According to r2SCAN meta-GGA, Mg₄As₂S (P6̄m2) (P-6m2 order with 50% unlike pairs) (remark: doubtful: it includes the strain energy of another functional's geometry) has an energy relative to the P6̄m2 ordering with 100% unlike pairs of 131.7 meV per atom.